DFT results

We ran an optimally tuned hybrid (PBE-based, with a spin-orbit correction) on SrAgAsO4 [Cmcm] and found that its calculated excess of the least direct gap over the band gap, by the optimally tuned hybrid is 0.97 eV.
When Li$_{2}$HgSn$_{2}$F$_{12}$ [#148] is calculated with evGW0, the calculated band gap is 7.55 eV.
When GdSn2TaV8O28 [P21/c] is calculated with r2SCAN meta-GGA, the shear modulus is 28 GPa and the Young's modulus is 67 GPa.
When the (021) facet of Cu$_{3}$BSe$_{3}$ [#62] is calculated with r2SCAN+rVV10, the ionization potential is 4.93 eV.
When PbMgGa$_{2}$O$_{4}$(OH)$_{4}$ [#6] is calculated with HSE06+D3, the net moment is 0.00 μB per atom.
When the (130) facet of Zr$_{3}$Fe$_{2}$Ge$_{2}$Si [#63] is calculated with r2SCAN meta-GGA, the work function is 4.19 eV.
When the (0001) surface of Mg2Sc2O5 [R-3m] is calculated with r2SCAN+rVV10, the surface energy is 0.20 J/m².
We ran r2SCAN+rVV10 on Sc$_{3}$In$_{2}$Te$_{6}$ [#12] and found that its density is 5.54 g/cm³, its energy above competing phases is 42 meV/atom, its cohesive energy is 4.06 eV/atom and its states at Fermi level is 0.29 per eV per atom.
When Ti3Ga2B4 [P-3m1] is calculated with r2SCAN meta-GGA, the energy of formation is -0.80 eV per atom.
When Ba$_{4}$Ge$_{3}$O$_{10}$ [#15] is calculated with r2SCAN meta-GGA, the bulk modulus is 57 GPa.
When KMnS$_{2}$ [#12] is calculated with r2SCAN meta-GGA, the shear modulus is 11 GPa and the Young's modulus is 28 GPa.
When the (120) facet of Fe$_{2}$CoB$_{3}$ [#2] is calculated with r2SCAN meta-GGA, the surface energy is 2.10 J/m².